Calculated properties

IrCo6 [Cmcm, #63] / DFT-LDA / magnetic moment per atom: 1.34 Bohr magnetons per atom